r2SCAN+rVV10 predicts that monoclinic MgSc₂I₆ (space group C2/m) has a net magnetic moment of 0.0 μB per atom.